First-principles data

ScRh4Cd3 (I4/mmm) | r2SCAN | mean atomic volume 16 Å^3/atom
Cd2Si2As3P (C2) | the study of doping limits (r2SCAN+rVV10, against HSE06's band edges) | n-type dopability limit below the conduction-band minimum (CBM) 0.19 eV | p-type doping limit relative to the valence band maximum -0.26 eV
CsZnInSe3 (Cmcm) | HSE06 | calculated minimum direct band gap 1.95 eV | calculated electronic band gap E_g with SOC included 1.88 eV
Mg3Nb6O11 (P-3m1), gap: G0W0, wavelength: 589, thickness: 500 | an independent-particle absorption spectrum with spin-orbit coupling (r2SCAN, with G0W0's shift) | calculated blueshift of the optical absorption onset from the electronic band gap, spin–orbit effects included 0.48 eV | refractive index n at 589 nm (with SOC) 3.07 | double refraction at a wavelength of 589 nm with spin-orbit effects included 0.284
Pb24NiSn7Te32 (R3m) | r2SCAN+rVV10 | maximum atomic magnetic moment μ_max 1.28 Bohr magnetons | saturation magnetization 0.00 T | energy by which FM order is favored over the best competing order -4 meV per magnetic atom
Hf7SiO16 (Pc) | r2SCAN | mean atomic volume 11 Å^3/atom
Cu3O2 (R-3m) | r2SCAN | maximum atomic magnetic moment μ_max 0.25 Bohr magnetons | saturation magnetization 0.18 T | absolute value of the spin polarization at E_F 16 % | energy by which FM order is favored over the best competing order 13 meV per magnetic atom
BeAl2SiN4 (I-42m), (102) slab | r2SCAN | ionization potential (IP) 5.3 eV
Y3Co2Al9 (Immm) | r2SCAN | enthalpy of formation -0.5 eV/atom
AgPbSbTe3 (P3m1), neutral vacancy on the Ag sublattice | r2SCAN+rVV10 | vacancy-induced change in total magnetic moment 0.00 Bohr magnetons
Pr2Zn (I4/mmm) | r2SCAN | bulk elastic modulus 43 GPa
Sn2O3 (R-3) | QSGW | E_g^dir (QSGW) 4.84 eV
TlCuZrTe3 (Cmcm) | r2SCAN | density 7.12 g cm⁻³ | formation energy ΔE_cp relative to the most competing phases -9 meV per atom | atomization energy per atom 3.77 eV/atom
LiMn3O6 (Cm) | r2SCAN | calculated bandgap 0.9 eV
Ni3B (Pnma), (101) surface, no spin | r2SCAN+rVV10 | specific surface energy 2.8 J/m²
Tm2MoO6 (C2/c) | r2SCAN | enthalpy of formation -3.3 eV/atom
Li2Pd3Pb3 (P6_3/mcm) | r2SCAN | calculated bandgap 0.0 eV
Ra2IrO5 (Pnma) | r2SCAN+rVV10 | calculated bandgap 0.7 eV
Ag4Ga3Ru(SO4)8 (C2/m) | r2SCANh | calculated bandgap 2.0 eV
Y2AuGe (Amm2) | r2SCAN | calculated bandgap 0.0 eV
NiCu2Zn5 (P4/mmm) | r2SCAN+rVV10 | calculated bandgap 0.0 eV
Mg2IrSn (P63/mmc) | r2SCAN | density 7.79 g cm⁻³ | formation energy ΔE_cp relative to the most competing phases -93 meV per atom | atomization energy per atom 3.90 eV/atom | D(E_F) 0.37 per eV per atom
HfGaGe (Cmcm), (010) surface | r2SCAN | r2SCAN energy change on adsorption of H2 without dissociation -0.29 eV
Mg2HgS3 (Cmc21) | r2SCAN+rVV10 | density 4.08 g cm⁻³ | formation energy ΔE_cp relative to the most competing phases 53 meV per atom | atomization energy per atom 3.43 eV/atom
face-centered cubic Rh, neutral single vacancy | r2SCAN+rVV10 | vacancy-induced change in total magnetic moment 0.00 Bohr magnetons
Ca3Cu8Sn4 (P63mc), (10-11) surface | r2SCAN | specific surface energy 1.0 J/m²
AgMgInTe3 (C222_1), elements: metals | r2SCAN+rVV10 | lowest energy change on exchanging the positions of two dissimilar atoms 0.24 eV
Zn3InAlO6 (R3m) | the study of doping limits (r2SCAN, against HSE06's band edges) | n-type dopability limit below the conduction-band minimum (CBM) 0.29 eV | p-type doping limit relative to the valence band maximum 1.58 eV
Fe13Ni3 (Amm2) | r2SCAN | maximum atomic magnetic moment μ_max 2.92 Bohr magnetons | saturation magnetization 2.41 T | absolute value of the spin polarization at E_F 60 % | energy by which FM order is favored over the best competing order 79 meV per magnetic atom
CuBe2GaS4 (I-4) | r2SCAN | density 3.55 g cm⁻³ | formation energy ΔE_cp relative to the most competing phases 16 meV per atom | atomization energy per atom 4.22 eV/atom
LaCu2Sb2 (P4/nmm) | r2SCAN+rVV10 | G 28 GPa | modulus of elasticity 75 GPa
ZrCu8Cd3 (R3m), (0001) slab | RPBE | DFT (RPBE) adsorption energy for H* -0.435 eV | ΔE_ads(CO) at the RPBE level -0.74 eV | RPBE adsorption energy of H relative to that of CO 0.31 eV